Calculated properties

| Crystal | Space group | Case | Method | Remark | Result |
|---|---|---|---|---|---|
| a free-standing (110) film of 8 cation layers cut from monoclinic (P21/c) ZrO2 | - | at -1.5% biaxial strain, bare | r2SCAN+rVV10 | not checked against measurements | mean nearest-neighbor cation–anion distance in cation layer 1 from the surface (two-face average) 2.070 Å; mean nearest-neighbor cation–anion distance in cation layer 2 from the surface (two-face average) 2.128 Å; mean nearest-neighbor cation–anion distance in cation layer 3 from the surface (two-face average) 2.127 Å; mean nearest-neighbor cation–anion distance in cation layer 4 from the surface (two-face average) 2.131 Å |
| anatase TiO2 with 2 Sc for Ti and 1 O vacancy in 16 formula units | - | lowest arrangement found, stress-free | GGA-PBEsol | the same calculation in r2SCAN+rVV10 missed its lab check; the rutile cell can't hold a distortion that may lower it; these methods wrongly put other TiO2 phases below rutile | energy relative to rutile -44.7 meV per formula unit |
| interstitial hydrogen in low-density amorphous InGaZnO4 (4.75 g/cm³) | - | Fermi level at the conduction band edge, relative to ½H2 | DD-PBE0 | a learned potential made the glass; the activation energy is too high, to judge by measurements | standard deviation among samples of the sum E_f(most stable site) + long-range Em, charge +1 0.10 eV |
| c-Ge (Fd-3m) containing 1.4×10²¹ P atoms per cm³ on lattice sites (3.12 at.%) | - | periodic charge-neutral doping, pristine r2SCAN lattice constants, SOC not included, using the L-valley conduction band edge | LAK on r2SCAN geometries | the same calculation in HSE06 missed its lab check | calculated Eg(charged) − Eg(neutral) for the undoped host with as many extra electrons in jellium -0.013 eV |
| a-TiO2 slab with 4.1 surface OH per nm² | - | reaction O-H* + Hf(NMe2)4 → O-Hf(NMe2)3* + HNMe2 (Hf(NMe2)4 = tetrakis(dimethylamido)hafnium) at a full inhibitor layer of trimethoxy(propyl)silane (bound by Si(nPr)(OMe)3 + H* → SiC5H13O2* + CH4O; 2.0 per nm²), surface cell area 1.46 nm² | r2SCAN+rVV10 | not checked against measurements; from a constrained structure, not a true saddle; one patch of a glass that a learned potential made; other bonds change too; the top may be a constrained point on the way into the layer | transition-state energy relative to the separated reactants -0.19 eV; activation energy Ea referenced to the adsorbed state 0.70 eV; ETS(inhibited) − ETS(uninhibited), each at its best site 1.99 eV |
| cubic diamond (C) | - | substitutional copper atom (Cu_C), charge -1, spin 1, about C2v symmetry, nucleus: C with 4 C at 1.50 to 1.56 Å, 2.61 Å from the atom with the most spin, mean of 4 alike | HSE06 | - | ¹³C hyperfine A-tensor eigenvalue closest to zero -6.28 MHz; A(¹³C) principal value (second largest in magnitude) -8.06 MHz; largest-magnitude principal component of the carbon-13 HFC tensor -8.60 MHz; core contribution to A_iso(¹³C) 0.74 MHz |
| the reaction MoOI3* → MoOI2* + I* on Si-terminated Mo3Si(110) | - | - | harmonic transition-state theory on r2SCAN+rVV10//rev-vdW-DF2 | the same calculation in rev-vdW-DF2 missed its lab check on barriers | base-10 logarithm of the forward reaction rate constant in s⁻¹ at 200 °C 9.6; base-10 logarithm of the forward reaction rate constant in s⁻¹ at 300 °C 10.1; base-10 logarithm of the forward reaction rate constant in s⁻¹ at 400 °C 10.5; log10(k_rev/s⁻¹) at 300 °C, per site at unit coverages 7.7 |
| Al_ad on Al/Ru-terminated Ru2Al3(112) (Os2Al3 type) | - | lowest-energy termination, no surface reconstruction | PBEsol + transition-state theory with r2SCAN vibrations | the same calculation in r2SCAN missed its lab check on pure metals' adatoms; a lower path may exist; this ideal face wouldn't be stable in equilibrium; uses lower magnetic states in which it wasn't relaxed | log10 D of the defect itself, not weighted by its concentration, in cm²/s at 300 °C across [-110] -14.4 |
| C-doped SiGe (F-43m, 6.25% of Ge sites substituted, 1.5×10²¹ cm⁻³) | - | atomically ordered alloy, neutral dopants on a regular lattice, r2SCAN cell of the dopant-free crystal, SOC off | r²SCAN | not checked against measurements | conduction band velocity normalized to the undoped band's at the level one electron per dopant would reach (corrected for the dopant array's band folding) 0.95; conduction-band spectral weight after unfolding, at the energy one electron per impurity atom would reach 87 %; C character of the conduction band at the Fermi level corresponding to one electron per dopant 2.9 %; fraction of the conduction band on the replaced host atom prior to doping, at the filling level for one electron per dopant 3.2 % |
| intermetallic KSn2 | P63/mmc | relaxed using the r2SCAN functional | HSE06 + Boltzmann transport with a constant mean free path | not checked against measurements | orbital MR (B ⊥ I, Bλ = 100 T nm, three-axis average) 2.4 %; orbital MR (B ⊥ I, Bλ = 1000 T nm, three-axis average) 51 %; orbital magnetoresistance with field parallel to current (average of three axes, B times mean free path = 100 T nm) 1.0 %; orbital magnetoresistance with field parallel to current (average of three axes, B times mean free path = 1000 T nm) 17 % |
| H_fcc/Ru(0001) at θ_H = 1 | - | F atom (in CHF3, which has no bond to the surface; bonded to C; one of 3 alike) of reacted CF3 (turned into CHF3 (with H from the slab, with no bond to the surface)), coverage 0.99 × 10¹⁴ cm⁻² | r2SCAN ΔSCF on r2SCAN+rVV10 geometries | its lab check passed, but had no case like this; other products may be lower | F 1s BE (vs. EF, one-point calibration to experiment) 687.65 eV |
| single gas-phase pair of neutral Al and Cu atoms | - | lowest-energy state found, classical scattering from the repulsive branch, Cu incident on Al at rest, as a function of laboratory energy | scalar-relativistic r2SCAN | not checked against measurements | nuclear stopping cross-section Sn(E) at E = 336 eV 398 eV Å²; nuclear stopping cross-section Sn(E) at E = 1007 eV 724 eV Å²; nuclear stopping cross-section Sn(E) at E = 3355 eV 1180 eV Å²; nuclear stopping cross-section Sn(E) at E = 10065 eV 1640 eV Å² |